DFT results

We ran optB88-vdW on rev-vdW-DF2 geometries on an ordered monolayer of the alkyne C6H10 (Si-H* + R-C≡CH → Si-CH=CHR*, R = butyl) on Si(110) with a full monolayer of atomic H in atop positions (3.19 molecules per square nanometre, with 2 in the computational cell) (remark: not checked against measurements) and found that its average reaction energy per adsorbate (uncoated surface and gas as reference, negative = favourable) is -2.42 eV.